First-principles data

Q: What does SCAN+rVV10 give for monoclinic ScBi$_{2}$S$_{4}$Br (C2/m)?
A: The calculated largest E$_{g}$ near the Fermi energy is 2.068 eV and the calculated energy gap between occupied and unoccupied states is 2.068 eV.